At the HSE06+D3 level, AlLuBr6 (No. 5) shows a volume of 31.7 Å³/atom.